Calculations on a neutral Cl vacancy in CsSbCl6 (R-3) (32-atom cell) with PBEsol yield a net spin magnetization integrated over the cell of 1 μB and a maximum local spin moment of 0.145 μB. Calculations on the (110) Cr3Si4 surface (I4/mmm) (film thickness 4.3 Å) with r2SCAN+rVV10 yield a vacuum work function of 4.56 eV. With EV93, we obtain for CoMoVTi (P4mm) a mean density of states in a window of roughly ±0.4 eV centred on EF of 1.010 states/eV per atom. Calculations on the neutral Sb vacancy (VSb) in AuSb (Fm-3m) (Sb-rich limit, 32-atom supercell) with r2SCAN yield a formation energy E_f of 1.07 eV.